| Compound | Space group | Case | Functional | Remark | Result |
|---|---|---|---|---|---|
| Al<sub>2</sub>Ga<sub>2</sub>N<sub>2</sub>PSb | Amm2, No. 38 | - | DFT-LDA | - | density of states within about 0.4 eV of the Fermi level 0.173 states/eV per atom |
| ordered AlP<sub>0.25</sub>As<sub>0.75</sub> | Pmn2<sub>1</sub>, No. 31 | Be replacing Al (Be<sub>Al</sub>) (site 3 of 4), 1 in 16 | SevenNet-0 (machine-learned potential) | - | substitution energy 0.75 eV |
| Ba<sub>2</sub>Rh<sub>5</sub>Ge<sub>4</sub> | Fmmm, No. 69 | neutral Rh-on-Ge antisite defect (Rh<sub>Ge</sub>), 33-atom cell | HSE | - | density of states within about 0.4 eV of the Fermi level 0.304 states/eV per atom |
| ordered Ge<sub>0.625</sub>Si<sub>0.375</sub> | P-4m2, No. 115 | Sb replacing Ge (Sb<sub>Ge</sub>) (site 3 of 3), 1 in 20 | PET-OMAD-S (machine-learned potential) | - | substitution energy 0.75 eV |
| Sr<sub>2</sub>Mg<sub>4</sub>InGe<sub>3</sub> | P-4m2, No. 115 | neutral Ge vacancy (V<sub>Ge</sub>) (4-fold site), 30-atom cell | r²SCAN | - | mean outward shift of the defect site's first shell of neighbours -0.038 Å; largest shift of a host atom 0.102 Å |
| americium(III) oxybromide | - | Y replacing Am (Y<sub>Am</sub>) in a sheet, 25% Y | HSE03 | - | net spin moment of the cell 18 μB; largest spin moment on one atom 5.357 μB |
| HfSi2O6 | C2/c | neutral Si-on-Hf antisite, 36-atom cell | GW (G0W0 from PBEsol) | - | calculated widest gap near the Fermi level 7.532 eV; calculated gap between filled and empty levels 7.532 eV |
| Ti<sub>3</sub>VMoC<sub>5</sub> | Cm, No. 8 | - | WC | - | volume 9.8 Å³/atom |
| Ni4Cu4Zn | I4/mmm | (001) surface, 5.3 Å film | r²SCAN | - | work function 4.93 eV |
| EuIrSn2 | Cmcm | (001) surface, 15.0 Å film | GGA-PBEsol | - | density of states within about 0.2 eV of the Fermi level 1.371 states/eV per atom; spin polarisation near the Fermi level 63.99 %; largest spin moment on one atom 6.753 μB |
| ordered Sc<sub>0.375</sub>In<sub>0.125</sub>Al<sub>0.5</sub>N | Pm, No. 6 | neutral N vacancy (V<sub>N</sub>) (site 2 of 8), 48-atom cell | HSE | - | calculated widest gap near the Fermi level 1.382 eV; calculated gap between filled and empty levels 0.955 eV; net spin moment of the cell 1 μB; largest spin moment on one atom 0.102 μB |
| TiPdIn | P-62m | (10-10) surface, 11.0 Å film | GGA-PBEsol | - | surface energy 1.63 J/m2 |
| MnFeB<sub>8</sub> | P2/m, No. 10 | - | r²SCAN | - | mean distance from Mn to its 12 nearest neighbours 2.144 Å; mean distance from Fe to its 12 nearest neighbours 2.135 Å |
| ordered In<sub>0.75</sub>Ga<sub>0.25</sub>As | Cm, No. 8 | Al replacing Ga (Al<sub>Ga</sub>) (site 1 of 2), 1 in 6 | GGA-PBEsol | - | substitution energy -0.25 eV |
| Co | Fm-3m | Sb substituting for Co, 1 in 27 | r²SCAN | - | lattice constant a 3.549 Å; mean distance from the doped site to its 12 nearest neighbours 2.589 Å; change in volume per atom 2.961 % |
| NiWO4 | P21/c | (001) surface, 7.5 Å film | GGA-PBEsol | doubtful: the cell's symmetry or starting geometry may have kept it from a lower structure | ionization potential 6.08 eV |
| YScInN3 | P2/m | C substituting for N (next to 3 In, 1 Sc and 2 Y), 1 in 12 | r²SCAN | - | substitution energy 3.61 eV |
| dizirconium silicide | P-62m, No. 189 | - | r2SCAN+SOC | - | density of states within about 0.4 eV of the Fermi level 0.687 states/eV per atom |
| TiWSi | Pnma | - | vdW-DF-cx | - | density of states within about 0.4 eV of the Fermi level 0.483 states/eV per atom |
| InTaO4 | C2/m | (001) surface, 19.9 Å film | HSEsol | - | calculated band gap 3.95 eV |
| BaPd<sub>4</sub>Ge<sub>4</sub> | I4/m, No. 87 | - | r2SCAN-L | - | density of states within about 0.2 eV of the Fermi level 0.323 states/eV per atom |
| Sn<sub>2</sub>Ge<sub>4</sub>Te<sub>7</sub> | R-3m, No. 166 | In replacing Ge (In<sub>Ge</sub>) (site 2 of 2), 1 in 16 | r2SCAN+rVV10 | - | substitution energy -0.77 eV |
| SrMg2F6 | P-31m | - | PET-MAD-S 1.6 (machine-learned potential) | - | formation energy -3.98 eV/atom |
| ordered ZnS<sub>0.2</sub>Se<sub>0.4</sub>Te<sub>0.4</sub> | I-4m2, No. 119 | Sb replacing Zn (Sb<sub>Zn</sub>) (next to 4 Te), 1 in 15 | GGA-PBEsol | - | net spin moment of the cell 0.907 μB; largest spin moment on one atom 0.243 μB |
| HfCrAs | P31m, No. 157 | Mo replacing Cr (Mo<sub>Cr</sub>), 1 in 9 | SevenNet-0 (machine-learned potential) | - | substitution energy -0.16 eV |
| MgAg<sub>8</sub>Sn<sub>2</sub>(001) | C2/m, No. 12 | 12.7 Å film | GGA-PBEsol | - | work function 4.30 eV |
| HfSnS<sub>4</sub> | C2/c, No. 15 | 2D form, 2 layers | HSE06+D3 | - | cleavage energy 0.23 J/m2 |
| Cd<sub>2</sub>ZnS<sub>2</sub>Te | Cm, No. 8 | - | PET-OMat-S (machine-learned potential) | - | volume 27.0 Å³/atom |
| Fr<sub>3</sub>TeSe | P3, No. 143 | neutral Te vacancy (V<sub>Te</sub>) (site 2 of 2), 30-atom cell | r²SCAN | doubtful: the moment doesn't fit the electron count, so bands are partly filled on this k-mesh | net spin moment of the cell 1 μB; largest spin moment on one atom 0.018 μB |
| BaRuZnP | - | film with its surfaces parallel to the (100) planes, about 8 Å thick (on the ordered crystal's own axes) | DFT-LDA | - | density of states within about 0.2 eV of the Fermi level 0.554 states/eV per atom |
| Pd14CuBi | Amm2 | neutral Bi-on-Pd antisite (site 7 of 7), 32-atom cell | r²SCAN | - | mean outward shift of the defect site's first shell of neighbours 0.045 Å; largest shift of a host atom 0.212 Å |
| InGaO<sub>3</sub> II | - | Ca replacing In (Ca<sub>In</sub>), 1 in 6 | GGA-PBEsol | - | substitution energy -0.99 eV |